DFT results

Formula; Method; Remark; Upper-terrace surface diffusion activation energy, hop mechanism [eV]; Ea for hopping along the step foot [eV]; Barrier for adatom descent by rolling over the step edge, from the upper-edge site [eV]; Ehrlich-Schwoebel (ES) barrier, hopping mechanism, as descent saddle minus terrace saddle [eV]; Excess energy of the exchange-descent transition state over the terrace-diffusion transition state [eV]
Bi/V(110), single adatom at a close-packed step; DFT-PBEsol; "the same calculation in r2SCAN+rVV10 missed its lab check on barriers; the adatom is metastable, as it's lower once it enters or rearranges the surface"; 0.081; 0.356; 1.013; 0.938; 0.324